Computed values

compound & space group & case & method & remark & result \\
\hline
yttrium lithium silicide (Y$_2$LiSi$_2$) & P4/mbm & on the lattice of Y2IrSi2 & r²SCAN+rVV10 & doubtful & density of states within about 0.2 eV of the Fermi level 0.454 states/eV per atom \\
Nb-Mo compound Nb$_3$Mo$_5$ & Im$\bar{3}$m & - & DFT (r2SCAN) & - & density of states within about 0.2 eV of the Fermi level 0.483 states/eV per atom; shear modulus (Hill average) 92.13 GPa; Young's modulus (Hill average) 244.8 GPa; elastic constant C11 425.8 GPa; elastic constant C12 144.4 GPa; elastic constant C44 68.94 GPa \\
Ru-Ir compound RuIr$_5$ & Cmmm & +3% biaxial strain in the (001) plane & DFT (r2SCAN) & - & density of states within about 0.2 eV of the Fermi level 0.895 states/eV per atom; energy relative to the unstrained cell 48.49 meV/atom; mean in-plane stress, positive in tension 17.49 GPa \\
ruthenium molybdenum nitride (Ru$_3$Mo$_3$N$_4$) & P4mm & - & MS0 & - & density of states within about 0.2 eV of the Fermi level 0.540 states/eV per atom; spin polarisation near the Fermi level -31.51 %; largest spin moment on one atom 0.687 μB \\
Ca$_2$GeAl & Cmcm & - & DFT (LDA) & - & density of states within about 0.2 eV of the Fermi level 0.504 states/eV per atom \\
Hf5Pd3 & P4/mmm & on the lattice of Hf5Ni3 & DFT (r2SCAN) & - & density of states within about 0.2 eV of the Fermi level 0.687 states/eV per atom \\
Ti3Zn2Si & P4/mmm & on the lattice of Ti3Zn2Ga & DFT-PBEsol & - & density of states within about 0.2 eV of the Fermi level 0.973 states/eV per atom; Drude plasma energy (mean over directions) 4.212 eV; Drude plasma energy (in the basal plane) 4.803 eV; Drude plasma energy (along c) 2.665 eV; resistivity times mean free path, ρλ (mean over directions) 9.812 10⁻¹⁶ Ω m²; resistivity times mean free path, ρλ (in the basal plane) 7.296 10⁻¹⁶ Ω m² \\
V-Ru-Cu compound VRuCu$_2$ & P4/mmm & - & DFT-PBEsol & - & density of states within about 0.2 eV of the Fermi level 0.771 states/eV per atom; mean Fermi velocity 2.925 10⁵ m/s; shear modulus (Hill average) 75.93 GPa; Young's modulus (Hill average) 204.5 GPa; elastic constant C11 289.0 GPa; elastic constant C12 235.8 GPa \\
Sn$_3$Si$_6$C & Imm2 & +1% biaxial strain in the (001) plane & DFT (r2SCAN) & - & density of states within about 0.2 eV of the Fermi level 0.133 states/eV per atom; energy relative to the unstrained cell 1.943 meV/atom; mean in-plane stress, positive in tension 1.367 GPa \\
Mo-Ni compound Mo$_3$Ni$_2$ & C2/m & - & OFR2 & - & density of states within about 0.2 eV of the Fermi level 0.527 states/eV per atom \\
nickel indium selenide (Ni$_3$In$_2$Se$_2$) & R$\bar{3}$m & at 16 GPa & GAM & - & density of states within about 0.2 eV of the Fermi level 0.454 states/eV per atom \\
hcp magnesium & - & -3.6% uniaxial strain along [11-20] & AM05 & - & density of states within about 0.2 eV of the Fermi level 0.396 states/eV per atom; mean Fermi velocity 9.358 10⁵ m/s; Drude plasma energy (mean over directions) 7.572 eV; resistivity times mean free path, ρλ (mean over directions) 9.947 10⁻¹⁶ Ω m²; uniaxial stress, positive in tension -1.894 GPa \\
Sr$_2$Ru$_4$Ge$_2$AsP & Amm2 & -2% biaxial strain in the (100) plane & DFT (r2SCAN) & - & density of states within about 0.2 eV of the Fermi level 0.423 states/eV per atom; energy relative to the unstrained cell 9.656 meV/atom; mean in-plane stress, positive in tension -4.293 GPa \\
Ta-Nb compound TaNb$_5$ & Cmmm & - & DFT-PBEsol & - & density of states within about 0.2 eV of the Fermi level 1.426 states/eV per atom \\
FeAl2Si & P63/mmc & - & hybrid DFT (HSE06) & - & density of states within about 0.2 eV of the Fermi level 0.229 states/eV per atom \\
Ta-Rh-Pt compound TaRhPt$_2$ & P4/mmm & - & MS-PBEl & - & density of states within about 0.2 eV of the Fermi level 0.268 states/eV per atom; mean Fermi velocity 3.607 10⁵ m/s \\
Pd-Ga compound Pd$_5$Ga & P$\bar{6}$2m & - & DFT-PBEsol & doubtful & density of states within about 0.2 eV of the Fermi level 0.849 states/eV per atom \\
Hf$_4$AsC$_2$S & P$\bar{6}$m2 & on the lattice of Hf4AuC2S & BEEF-vdW & - & density of states within about 0.2 eV of the Fermi level 0.303 states/eV per atom \\
NaZr$_2$PTe$_2$ & R$\bar{3}$m & on the lattice of NaZr2AsTe2 & BLYP & - & density of states within about 0.2 eV of the Fermi level 0.316 states/eV per atom \\
S$_{2}$Te$_{2}$VW & P3m1 & - & hybrid DFT (HSE06) & - & density of states within about 0.2 eV of the Fermi level 0.085 states/eV per atom; spin polarisation near the Fermi level 56.95 %; largest spin moment on one atom 1.196 μB \\
HfZrSe$_3$Te & P3m1 & -0.75% uniaxial strain along [1-100] & HSE06+D3(BJ) & - & density of states within about 0.2 eV of the Fermi level 0.128 states/eV per atom; energy relative to the unstrained cell 0.466 meV/atom; uniaxial stress, positive in tension -0.827 GPa \\
Ta-Au compound TaAu & P4/nmm & - & DFT (LDA) & - & density of states within about 0.2 eV of the Fermi level 0.976 states/eV per atom; mean Fermi velocity 2.989 10⁵ m/s \\
ReB & Pnma & - & DFT (r2SCAN) & - & density of states within about 0.2 eV of the Fermi level 0.480 states/eV per atom \\
HfZr3N4 & Pmmm & - & DFT-PBEsol & - & density of states within about 0.2 eV of the Fermi level 0.313 states/eV per atom; shear modulus (Hill average) 165.9 GPa; Young's modulus (Hill average) 414.2 GPa; Poisson's ratio (Hill average) 0.248; longitudinal speed of sound in a polycrystal 7.410 km/s; transverse speed of sound in a polycrystal 4.288 km/s \\
Sc-Cu-In compound ScCuIn & F$\bar{4}$3m & on the lattice of ScZnIn & WC & - & density of states within about 0.2 eV of the Fermi level 1.183 states/eV per atom; mean Fermi velocity 2.699 10⁵ m/s \\
La$_2$RhNiB$_2$N$_2$ & P$\bar{4}$m2 & - & DFT (LDA) & - & density of states within about 0.2 eV of the Fermi level 0.277 states/eV per atom \\
Nb$_2$TiSiC$_4$ & P3m1 & +2.4% uniaxial strain along [11-20], other dimensions held & DFT (LDA) & - & density of states within about 0.2 eV of the Fermi level 0.460 states/eV per atom \\
Ta-Pt compound TaPt & P4/nmm & -1.5% biaxial strain in the (100) plane & MS-B86bl & - & density of states within about 0.2 eV of the Fermi level 0.467 states/eV per atom; mean Fermi velocity 5.583 10⁵ m/s; energy relative to the unstrained cell 6.018 meV/atom; mean in-plane stress, positive in tension -3.660 GPa \\
Ta-Al compound TaAl & P$\bar{6}$m2 & - & hybrid DFT (HSE06) & - & density of states within about 0.2 eV of the Fermi level 0.332 states/eV per atom; mean Fermi velocity 7.103 10⁵ m/s \\
hafnium vanadium carbide (HfV$_2$C$_2$) & R$\bar{3}$m & - & DFT (r2SCAN) & - & density of states within about 0.2 eV of the Fermi level 0.382 states/eV per atom; Drude plasma energy (mean over directions) 3.404 eV; Drude plasma energy (in the basal plane) 3.543 eV; Drude plasma energy (along c) 3.106 eV; resistivity times mean free path, ρλ (mean over directions) 19.00 10⁻¹⁶ Ω m²; resistivity times mean free path, ρλ (in the basal plane) 17.87 10⁻¹⁶ Ω m² \\
Sr-Ca-Al-Ga compound SrCaAlGa & F$\bar{4}$3m & - & DFT (LDA) & - & density of states within about 0.2 eV of the Fermi level 0.547 states/eV per atom; mean Fermi velocity 5.218 10⁵ m/s \\
ordered W$_{0.75}$Mo$_{0.25}$ & Immm & - & MS0 & - & density of states within about 0.2 eV of the Fermi level 0.466 states/eV per atom; mean Fermi velocity 7.609 10⁵ m/s \\